Simulation summary

Pb2GdTaO6 (C2/m) by DFT-r2SCAN -> CBM effective mass 0.37 m_e
Mn1 O4 Sn1 Zn1 (P4122) by r2SCAN+U -> CBM effective mass 0.29 m_e
B1 Cl1 S1 (Pnma) by r2SCAN+rVV10 -> CBM effective mass 0.41 m_e
F6 Sn1 Zn2 (P-31m) by DFT-r2SCAN -> CBM effective mass 0.57 m_e
Bi1 O3 Sc1 (R3c) by DFT-r2SCAN -> CBM effective mass 0.67 m_e
CrI2·2H2O (C2/m) by r2SCAN+U+rVV10 -> CBM effective mass 1.60 m_e
stannite Cu2MnSnSe4 (I-42m) by DFT-r2SCAN -> CBM effective mass 0.10 m_e
Bi1 Ca3 P1 (Pnma) by r2SCAN+rVV10 -> CBM effective mass 0.39 m_e